Calculated properties

According to r2SCAN+rVV10, a C atom (in C16H41N4Nb; bonded to 3 H and C; one of 9 alike) of reacted Nb(NtBu)(NEt2)3 (turned into C16H41N4Nb (with H2 from the slab, on O)) on α-cristobalite SiO2(101) surface with 4.9 single silanol groups per nm² (at a coverage of 0.61/nm²) (remark: other products may be lower) has a d_C-H of 1.09 Å, a C-C bond distance of 1.52 Å and a height above the topmost non-hydrogen atom of the adsorbate-free surface of 1.6 Å.

According to ωB97X-D3(BJ), gaseous Zn(dmae)⁺ (singlet, cation of: (2-dimethylaminoethoxo)zinc) (remark: the ion is at best metastable) has a zero-point energy correction of 3.990 eV.